Q: What does r2SCAN+rVV10 give for tetrakis(dimethylamido)molybdenum adsorbed on clean Pt(111) (simulation cell cross-section 1.07 nm²)?
A: The nearest-neighbour distance from the molecule's Mo to surface Pt is 2.61 Å, the nearest-neighbour distance from the molecule's N to surface Pt is 2.09 Å, the maximum Mo-N bond strain in the molecule on adsorption is 19 % and the q_Bader of the adsorbed molecule is 0.73 e.